Computed values

We ran DFT-r2SCAN on CrB-type NbB (+3% shear, axes [001] and [010]) and found that its density of states within about 0.2 eV of the Fermi level is 0.227 states/eV per atom, its mean Fermi velocity is 6.160 10⁵ m/s, its energy relative to the unstrained cell is 6.446 meV/atom and its shear stress is 5.986 GPa.
We ran DFT-r2SCAN on Hf3S2Se3Te (P3m1) (-2.4% biaxial strain in the (0001) plane, other dimensions held) and found that its density of states within about 0.2 eV of the Fermi level is 0.165 states/eV per atom.
When hexagonal TaS (P-6m2) is calculated with rSCAN, the density of states within about 0.2 eV of the Fermi level is 0.583 states/eV per atom and the mean Fermi velocity is 6.602 10⁵ m/s.
We ran DFT-r2SCAN on In2CoNiSb2 (R3m) and found that its density of states within about 0.2 eV of the Fermi level is 0.301 states/eV per atom.
We ran MVS on orthorhombic CdAlB4 (Immm) (lattice parameters set to MgAlB4 values) and found that its density of states within about 0.2 eV of the Fermi level is 0.111 states/eV per atom.
When InAl4N3As2 (R3m) (on the lattice of InGa4N3As2) is calculated with vdW-DF2, the density of states within about 0.2 eV of the Fermi level is 0.127 states/eV per atom.
When rhombohedral Mg2YN (R-3m) is calculated with DFT-r2SCAN, the density of states within about 0.2 eV of the Fermi level is 0.419 states/eV per atom and the mean Fermi velocity is 3.193 10⁵ m/s.
We ran mBEEF on ThCr2Si2-type BaRu2As2 and found that its density of states within about 0.2 eV of the Fermi level is 0.351 states/eV per atom.
We ran rMS-RPBEl on cubic TiAg2In (F-43m) and found that its density of states within about 0.2 eV of the Fermi level is 0.612 states/eV per atom and its mean Fermi velocity is 3.218 10⁵ m/s.
When tetragonal Ti3Mo2Pt (P4/mmm) (at a pressure of 4 GPa) is calculated with HISS, the density of states within about 0.2 eV of the Fermi level is 0.797 states/eV per atom.
We ran r²SCAN+SOC on trigonal Sc3SbBi2 (P-3m1) and found that its density of states within about 0.2 eV of the Fermi level is 0.179 states/eV per atom.
When tetragonal Cu8PdPt (P4/m) is calculated with DFT-r2SCAN (remark: doubtful), the density of states within about 0.2 eV of the Fermi level is 0.366 states/eV per atom.
When Ba4ZnCd (Cmmm) is calculated with r²SCAN+SOC, the density of states within about 0.2 eV of the Fermi level is 1.024 states/eV per atom.
We ran DFT-HSE06 on tetragonal WMn2Pt (P4/mmm) (+1.6% uniaxial deformation along [110]) and found that its density of states within about 0.2 eV of the Fermi level is 0.381 states/eV per atom, its spin polarisation near the Fermi level is 9.32 % and its largest spin moment on one atom is 3.429 μB.
When hexagonal LuCuSi (P6_3mc) (+2% isotropic strain within the (0001) plane) is calculated with r²SCAN+SOC, the density of states within about 0.2 eV of the Fermi level is 0.140 states/eV per atom, the energy relative to the unstrained cell is 7.654 meV/atom and the mean in-plane stress, positive in tension is 3.727 GPa.
We ran optB88-vdW on tetragonal LaRu2SiAs (I4mm) (-0.5% isotropic strain within the (001) plane) and found that its density of states within about 0.2 eV of the Fermi level is 0.452 states/eV per atom, its energy relative to the unstrained cell is 0.855 meV/atom and its mean in-plane stress, positive in tension is -1.400 GPa.
We ran optB86b-vdW on Ga3PSb2 (P3m1) (+4.5% shear strain between [0001] and [11-20]) and found that its density of states within about 0.2 eV of the Fermi level is 0.051 states/eV per atom.
We ran DFT-HSE06 on orthorhombic ScCu4Ga (Cmmm) (lattice parameters set to YCu4Ga values) and found that its density of states within about 0.2 eV of the Fermi level is 0.425 states/eV per atom.
We ran DFT-r2SCAN on orthorhombic WMoGeSi3 (Amm2) and found that its density of states within about 0.2 eV of the Fermi level is 0.078 states/eV per atom, its Drude plasma energy (mean over directions) is 2.445 eV and its resistivity times mean free path, ρλ (mean over directions) is 56.63 10⁻¹⁶ Ω m².
We ran vdW-DF-cx on tetragonal CuTiP2 (P4/nmm) (remark: doubtful: the average over energy may be far from the value at the Fermi level itself, and can even change the other way) and found that its density of states within about 0.2 eV of the Fermi level is 0.367 states/eV per atom.
When cubic HfFe5 (F-43m) is calculated with DFT-PBEsol, the density of states within about 0.2 eV of the Fermi level is 0.869 states/eV per atom, the spin polarisation near the Fermi level is -21.84 %, the shear modulus (Hill average) is 92.71 GPa, the Young's modulus (Hill average) is 239.1 GPa, the elastic constant C11 is 294.6 GPa and the elastic constant C12 is 136.4 GPa.
We ran OFR2 on trigonal In3AsSb2 (P-3m1) and found that its density of states within about 0.2 eV of the Fermi level is 0.552 states/eV per atom.
When tetragonal MoNi4 (I4/m) (-1.5% isotropic strain within the (001) plane) is calculated with DFT-PBEsol, the density of states within about 0.2 eV of the Fermi level is 1.059 states/eV per atom, the energy relative to the unstrained cell is 4.966 meV/atom and the mean in-plane stress, positive in tension is -4.676 GPa.
We ran rVV10 on VSn2Se4Te2 (C2/m) (on the lattice of VPt2Se4Te2) and found that its density of states within about 0.2 eV of the Fermi level is 0.643 states/eV per atom, its spin polarisation near the Fermi level is 20.01 % and its largest spin moment on one atom is 1.403 μB.